HISS + transition-state theory with r2SCAN prefactors gives O_i defect in amorphous In-Zn oxide, cation ratio In:Zn = 1:3 (mean over sites) (remark: a learned potential made the glass; not checked against measurements; it may sooner change its charge at some sites; a lower hop is often missed) a log10 of the lowest-barrier hop rate per second, charge -2, spare oxide ion moving on, at 100 °C of 3.2, a log10 of the lowest-barrier hop rate per second, charge -2, spare oxide ion moving on, at 250 °C of 6.0 and a log10 of the lowest-barrier hop rate per second, charge -2, spare oxide ion moving on, at 400 °C of 7.5.
r2SCAN+rVV10 gives the reaction Zr(HCOO)* + 3 F* → ZrF3(HCOO)(g) at the added Zr atom (originally bonded to 6 F) on β-ZrF4(100) carrying one extra ZrF4 formula unit (1.54 nm² cell) (remark: not checked against measurements) an etch product desorption energy of 2.67 eV.